- baddeleyite-type hafnia, Fe on the Hf site (FeHf), net magnetization 4 μB (q = 0), 5 μB (q = -1): r²SCAN (remark: the spin is unsure; such barriers missed their lab check, and real ones can be far lower) classical activation energy for electron capture at charge 0, from the CC diagram 1.53 eV
- low-density amorphous InGaZnO₄ (5.53 g/cm³), Zn atom (bonded to 4 O; 3.24 Å from the defect) at an O vacancy holding one H (charge -1; as H on metal; the missing O was bonded to 3 In and 1 Ga; nearest metals Zn at 1.4 Å, In at 1.8 Å, In at 2.3 Å, Ga at 3.0 Å and Ga at 3.5 Å): HSE06 on r2SCAN geometries (remark: such values missed their lab check; a learned potential made the glass; metals trap two of the electrons, and in HSE06 such forms are almost never as stable as charge +1; includes a lasting rearrangement of the glass) zinc-67 quadrupolar coupling C_Q -23.0 MHz
- elementary step SiH₂OH* + * → SiH₂* + OH* on Si-terminated Mo₃Si(110): harmonic transition-state theory on r2SCAN+rVV10//rev-vdW-DF2 (remark: the same calculation in rev-vdW-DF2 missed its lab check on barriers) decadic logarithm of the forward rate coefficient in s⁻¹ at 200 °C 8.6, decadic logarithm of the forward rate coefficient in s⁻¹ at 300 °C 9.3, decadic logarithm of the forward rate coefficient in s⁻¹ at 400 °C 9.7, 300 °C reverse rate constant per site at unit coverages, log10(k/s⁻¹) 11.0
- CH₃C(O)CHCHCHCHCH* dissociation to CH₂C(O)CHCHCHCHCH* + H* at the (110) surface of molybdenum: rev-vdW-DF2 (remark: not checked against measurements) surface reaction energy ΔE, each adsorbate in its own cell -0.58 eV
- 2H-WSe2 (P63/mmc), interstitial Na: r2SCAN+rVV10 distance between Na and its nearest neighbor Se in the +1 charge state 2.65 Å
- zirconium diboride (P6/mmm), W interstitial migration: PBEsol on r2SCAN geometries (remark: not checked against measurements; a lower path may be missing) migration energy in the (001) plane 2.15 eV, upper bound on the barrier to 3D long-range migration, Em 2.29 eV, interstitial migration energy Em along a path that never takes a substitutional site 1.91 eV
- Al substituting for Si at the Σ9 (221)[1-10] symmetric tilt grain boundary in fluorite CoSi2, one segregated atom for every 1.27 nm² of boundary: RPBE (remark: not checked against measurements) Rice-Wang change in cleavage work per impurity atom (negative when embrittling), impurity left in place on cleavage 0.35 eV
- hydroxylated α-Al₂O₃(0001) surface with 15.3 bridging OH groups per nm², loss peak (mostly the O-H stretch of OH bonded to two Al; the lower in wavenumber of 2 such) in the infrared difference spectrum (after less before, reacting groups only, field normal to the surface, 20 cm-1 line width) of the step O-H* + MoCl5 → O-MoCl4* + HCl, 1.4 nm² surface cell: r2SCAN+rVV10 (remark: not checked against measurements; the product may have lower forms) IR int. loss (normalized per cell, height-matched single line) 7.2 km/mol
- the aqueous cleavage of the Si-Si bond of SiH2(OH)-Si(SiH3)3 (a cluster model of silicon) by HF, 3 further explicit waters, etchant at 1 mol/L, associative path: LC-ωPBE-D3(BJ)/SMD//B3LYP-D4 (remark: this method missed its lab check) ΔG of the reactant complex vs. separated reactants (25 °C) 17.0 kJ mol⁻¹, Gibbs activation energy ΔG‡ of TS1 measured from the separate reactants (2 H transfers with formation of the Si-F bond, 25 °C) 52.4 kJ mol⁻¹, Gibbs free energy at 25 °C of adduct intermediate Int1 referenced to the infinitely separated reactants 51.3 kJ mol⁻¹, ΔG of the second intermediate vs. separated reactants (bond broken, new group bound to the center, 25 °C) 60.6 kJ mol⁻¹, free energy of the product complex with respect to the isolated reactants at 25 °C -71.1 kJ mol⁻¹
- the reaction cyclo[CH(O)CHCHCHCH]* → cyclo[CCH(O)CHCHCH]* + H* on Ru(10-15): harmonic transition-state theory on RPBE//rev-vdW-DF2 decadic logarithm of the forward rate coefficient in s⁻¹ at 200 °C 2.9, decadic logarithm of the forward rate coefficient in s⁻¹ at 300 °C 4.6, decadic logarithm of the forward rate coefficient in s⁻¹ at 400 °C 5.9, 300 °C reverse rate constant per site at unit coverages, log10(k/s⁻¹) 7.1
- CoCp2 adsorbed on bare anatase TiO2(101), coverage 0.86 per nm², intact: r2SCAN+rVV10 (remark: not checked against measurements; the gap nearly closes, so it's sensitive to the cell and method) electronic adsorption energy ΔE_ads, exothermic negative -1.17 eV
- reaction chain-C6* → CCCC* + C2* on Al-terminated γ-TiAl(110), chain-C6: a chain of bare carbon atoms: rev-vdW-DF2 (remark: this method missed its lab check) activation energy from the adsorbed reactant 1.02 eV
- 2L MoS₂ (R-type, AbA BcB → AbA CaC sliding), 4 GPa out-of-plane compression, bottom-to-top site notation, anions capitalized: LDA (remark: the same calculation in r2SCAN+rVV10 missed its lab check) shear soliton width (Frenkel-Kontorova model) 2.28 nm
- cubic diamond (carbon), Fe at an interstitial site (Feᵢ): DD-RSH-CAM (remark: a lower state may be missing; a charge may not be stable; this method missed its lab check) highest stable charge state 2 e, lower limit of the stable charge states -2 e
- first transition state (TS1) for HF₂⁻ attack on Si(OSiH₃)F₂-OSiH₃ (a cluster representing SiO₂) leading to Si–O bond rupture in water, 3 further explicit waters, etchant at 1 mol/L, associative path; at this point: Si-F forms: ωB97M-V/SMD//B3LYP-D4 Si-O Wiberg bond order (bond to the leaving group) 0.75, central Si atomic charge (IAO) 2.02 e, IAO charge on the leaving O -1.01 e, Wiberg index of the developing Si···F bond 0.19
- second transition state in the aqueous cleavage of the Si-O bond of Si(OH)3-OAs(OH)2 (a cluster model of arsenic-doped oxide) by acid hydrolysis with H3O⁺, 3 further explicit waters, etchant at 1 mol/L, associative path; at this point: Si-O breaks and H transfer: ωB97M-V/SMD//B3LYP-D4 Si-O Wiberg bond order (bond to the leaving group) 0.36, central Si atomic charge (IAO) 1.88 e, IAO charge on the leaving O -0.77 e
- bare WC(0001), ending in W, reaction SiMe3(NMe2) → SiC4H12N* + CH3* (SiMe3(NMe2) = (dimethylamino)trimethylsilane), 0.88 nm² cell: optB88-vdW//r2SCAN+rVV10 (remark: r2SCAN+rVV10 missed its lab check on barriers; a lower, reacted state exists) activation barrier from the adsorbed state 0.75 eV
- rhodium metal (Fm3̄m), (111) facet, no reconstruction: RPBE on rescaled PBEsol geometries (remark: not checked against measurements) E_surf 1.82 J m-2
- NH₂/NH-terminated β-Si₃N₄(0001) (6.0 NH₂ nm⁻², 6.0 NH nm⁻²), band of the scissor of NH2 bonded to Si (4 modes per cell) at the reacting site after the step Mo(CO)6 → Mo(CO)5* + CO, 1.5 nm² surface cell: r2SCAN+rVV10 (remark: such values missed their lab check in r2SCAN+rVV10; the product may have lower forms) intensity-weighted mean harmonic frequency 1546 cm⁻¹, harmonic frequency of the deuterated isotopologue (D replacing H) 1148 cm⁻¹
- Y2CuGe6 (Amm2), r2SCAN structure, axes b < a < c: LAK ballistic conductance per unit area across the (001) plane 0.222 ×10¹⁵ S/m², ballistic conductance per unit area across the (100) plane 0.325 ×10¹⁵ S/m², ballistic conductance per unit area across the (010) plane 0.342 ×10¹⁵ S/m², ballistic conductance per unit area across the (110) plane 0.301 ×10¹⁵ S/m², ballistic conductance per unit area across the (101) plane 0.323 ×10¹⁵ S/m², ballistic conductance per unit area across the (011) plane 0.339 ×10¹⁵ S/m²
- amorphous In-Zn oxide (In:Zn = 1:1), O atom (bonded to 3 In and 1 Zn at 2.07 to 2.20 Å), defect-free, quenched sample 3: HSE06 on r2SCAN geometries (remark: such values missed their lab check; a learned potential made the glass; the sign means little, as η is near 1) ¹⁷O quadrupole coupling constant (C_Q) 1.36 MHz
- m-ZrO₂(1̄11) hydroxylated with 4.5 bridging OH nm⁻², bis(ethylcyclopentadienyl)ruthenium adsorbed on a full inhibitor layer of 3-hexyne (bound by hexyne + H* → C6H11*; 3.0 per nm²), less one molecule per cell,, 1.33 nm² surface unit cell, gas-phase pressure of 10 Pa: transition-state theory on HSE06-D3(BJ)//r2SCAN+rVV10 (remark: not checked against measurements; the reference layer relaxed to a lower form; with estimated vibrations) log10 θeq of the intact molecule at 250 °C, neglecting reactions -7.4
- silicon (100)-(2×1) with a single hydrogen on each dimer atom, after 3.4 H per nm² are replaced by bromine, reaction H(surface) + 1/2 Br2(g) → Br(surface) + 1/2 H2(g), 1.18 nm² supercell: r2SCAN+rVV10 (remark: this method missed its lab check on metals) integral reaction energy at this coverage, averaged from zero coverage -1.44 eV
- O vacancy decorated with 2 H near the interface of amorphous SiO₂ on amorphous InGaZnO₄ (model no. 2), a-SiO₂ side of interface 2, d = 1.8 Å: r²SCAN (remark: one site in one model; the passivant doesn't stay bonded at the defect; its depth differs with its charge; not checked against measurements) E_reaction (passivation, H₂ reservoir) at EF = E_midgap of amorphous InGaZnO₄, negative for exothermic -1.67 eV
- gaseous Ti(NMe2)3⁺, cation of: tris(dimethylamido)titanium: ωB97M-V//ωB97X-D3(BJ) spin multiplicity of the ground state 1
- periodic (100) heterostructure of rutile-structured TiO₂ and SnO₂, 2 and 1 cation planes in turn, stress-free, space group Pnn2, the ideal rutile cell's axes, single domain at 0 K and fixed strain: r2SCAN+rVV10 with PBEsol's Born charges and ε∞ (remark: this method missed its lab check; the rutile cell can't hold a distortion that may lower it; functionals disagree on how polar it is; the cell is polar, so this may be a frozen ferroelectric's response; undoped rutile TiO2 comes out much too soft) ⟨εs⟩ 89.5, static dielectric constant perpendicular to the layers 30.6, total (electronic + ionic) dielectric constant along a 30.6, zero-frequency dielectric constant for E ∥ b 40.9, static dielectric constant along c 197
- wurtzite ZnO (P63mc), Al on Zn's site, charge +1, no free-carrier scattering, 1e20 defects/cm³, averaged over directions: HSE06 (partly with r2SCAN force constants) + T-matrix and Boltzmann transport (remark: the same calculation in r2SCAN missed its lab check on dopants that give free carriers; the defect's scattering is probably a little low) kL (T = 200 K) 72.8 W/mK, kL (T = 400 K) 32.5 W/mK, kL (T = 600 K) 20.2 W/mK
- substrate-free Hf₀.₅Zr₀.₅O₂ film with a thickness of 6 cation layers, cut parallel to the (010) plane of the polar Pca21 crystal, polar c axis, layer-by-layer Hf/Zr ordering, 3 adsorbed H₂O per face per 27 Å² surface unit cell: HSE06 on r2SCAN+rVV10 geometries (remark: not checked against measurements; some molecules are loosely bound and turn easily; sensitive to the arrangement of H; the k-mesh can miss a band edge) ionisation energy (mean of both faces) 7.16 eV, mean electron affinity of the two faces 1.40 eV, theoretical bandgap (counting any surface states) 5.76 eV
- amorphous multicomponent oxide with In, Ga and Zn cations in a mole ratio of 3:1:2, Ga atom (bonded to 4 O; 3.42 Å from the defect) at an O vacancy holding two H (charge +2; as one H on metal and a hydroxyl; the missing O was bonded to 1 In, 1 Ga and 2 Zn; nearest metals Zn at 1.7 Å, Ga at 2.0 Å, Zn at 2.1 Å, In at 3.0 Å and Ga at 3.4 Å): r²SCAN (remark: such values missed their lab check; a learned potential made the glass; includes a lasting rearrangement of the glass) ⁷¹Ga quadrupole coupling C_Q (eQV_zz/h) -14.2 MHz, electric-field-gradient (EFG) asymmetry η 0.59
- gaseous LaCp, name: (cyclopentadienyl)lanthanum: binary-encounter-Bethe (BEB) theory on Hartree-Fock orbitals with an ωB97M-V threshold (remark: not checked against measurements; its ionization threshold is unsure; Hartree-Fock's electronic state may differ from DFT's; a ground state's spin is unsure; spin-contaminated) maximum total EI cross section 19.6 Å², electron energy at the peak of the ionisation cross section 56 eV
- Cu_Al at the Σ3 (112)[11̄0] STGB in CsCl-type RuAl, one segregated atom for every 0.87 nm² of boundary: r²SCAN (remark: not checked against measurements; a lower, rearranged form isn't counted; the host has moments that may be an artifact) impurity segregation energy at the most favourable site with respect to a substitutional lattice site in bulk RuAl (negative = exothermic) -0.35 eV
- MoO₂Br₂* → MoOBr₂* + O* on the Si-terminated (101̄1) surface of hexagonal MoSi₂: r2SCAN+rVV10//rev-vdW-DF2 (remark: the same calculation in rev-vdW-DF2 missed its lab check) activation energy from the adsorbed reactant 0.85 eV, apparent activation barrier, referenced to the gas-phase reactant -3.03 eV